Simulation summary

Calculations on the (100) surface plane of Th₄B₂C₅ in C2/m with r²SCAN yield an E_vac − EF of 3.01 eV.
With LDA, we obtain for the (100) surface of Ti6IrGa in Pm-3 an E_vac − EF of 3.96 eV.
With r²SCAN, we obtain for the (101̄) surface plane of MnRhSb₆ in C2/m an E_vac − EF of 4.61 eV.
Calculations on the (211) surface of Tm2MgGe2 in P4/mbm with r²SCAN yield an E_vac − EF of 3.69 eV.
With r²SCAN, we obtain for the (101̄) surface plane of LiHfAu₄ in C2/m an E_vac − EF of 4.12 eV.
With r²SCAN+rVV10, we obtain for the (100) surface plane of La₂NiZn in P2₁/m (spin-unpolarized) an E_vac − EF of 2.72 eV.
Calculations on the (011̄8) surface plane of Sc₂ZrCo₉ in R3̄m with r²SCAN yield an E_vac − EF of 4.07 eV.
With r²SCAN, we obtain for the (110) surface plane of Cr3Si-type Ti₃Pt an E_vac − EF of 3.79 eV.
With r²SCAN, we obtain for the (103) surface plane of BaPt₅Ge₂ in Immm an E_vac − EF of 3.98 eV.
Calculations on the (114) surface plane of Ca₂PdZn₂ in Immm with r²SCAN yield an E_vac − EF of 2.96 eV.
With r²SCAN, we obtain for the (112) surface plane of TiNi₆Ga in P4/mmm an E_vac − EF of 4.91 eV.
Calculations on the (100) surface plane of TaTc in Pm3̄m with r²SCAN yield an E_vac − EF of 3.12 eV.